First-principles data

crystal; symmetry; case; theory; remark; result
YGaAl2N4; Pm; neutral N vacancy (next to 3 Al), 32-atom cell, from the pure elements; DFT-HSE06; -; formation energy E_f 4.56 eV
TiSnS3Se; Cm; sheet, 2-layer stack; HSE06+D3(BJ); doubtful; electron affinity (EA) 6.31 eV
LaAu3Al3; Pmmn; -; DFT-HSE06; doubtful: it includes the strain energy of another functional's geometry; formation energy per atom -0.72 eV/atom
Co2P2O7; P21/c; (010) surface, 9.7 Å film; PBEsol+DMFT; not the ground state; "max. long-lived d moment (PM state) 2.939 Bohr magnetons; largest instantaneous d-electron local moment 2.951 Bohr magnetons"
Mg3Zn3S5Se; Cm; (010) surface, 17.7 Å film; PET-OMat-S (machine-learned potential); -; surface energy γ 0.49 J/m^2
BaFeRhAs2(100) surface; I-4m2; 7.9 Å thick film; DFT-HSE06; -; "N(E) within ~0.2 eV of E_F 0.313 states/eV per atom; near-E_F spin polarization 56.45 %; largest single-site spin moment (m_max) 3.136 Bohr magnetons"
VSnS3Te; P3m1; S_i[0] defect, 24-atom supercell; PBEsol+DMFT; -; "max. long-lived d moment (PM state) 1.964 Bohr magnetons; largest instantaneous d-electron local moment 2.462 Bohr magnetons"
Nb5Si3; Fmmm; Hf_Nb defect (4-fold site), site fraction 1/20; DFT-PBEsol; -; N(E) within ~0.4 eV of E_F 0.394 states/eV per atom